monoclinic HfO2 (P21/c), S on O's site next to interstitial Cu; HSE06 (remark: S_O–Cu_i(+6) may not be converged; a level of S_O–Cu_i may be missing); ε(6+/4+) − E_v 1.03 eV; E_c − ε(6+/4+) 4.65 eV
AlN, interstitial hydrogen atom (H_{i}); HSE06; ε(+/−) − E_v 3.17 eV; E_c − ε(+/−) 2.43 eV
zinc-blende InP (F-43m), O on P's site next to Sn on In's site; r2SCAN; ε(2+/0) − E_v 0.21 eV
Rb2Cu2TiS4 (P42/mcm), titanium on the copper site (TiCu); r²SCAN with HSE06 band edges; ε(2+/+) − E_v 0.18 eV; E_c − ε(2+/+) 2.46 eV; ε(+/0) − E_v 1.61 eV; E_c − ε(+/0) 1.03 eV; ε(0/−) − E_v 2.62 eV; E_c − ε(0/−) 0.01 eV